Computed values

## Au4Cu5Zn (110) (C2/m), 11.2 Å film
HSE results
WF: 4.6 eV

## KAgF5 (C2/m), (100) surface, 4.2 Å film
GGA-PBEsol results
WF: 8.5 eV

## In2GeTe6 (010) (C2/c), 13.4 Å film
GGA-PBEsol results
WF: 4.8 eV

## Nb2WMo8 (001) (C2/m), 13.6 Å film
r2SCAN+SOC results
WF: 3.6 eV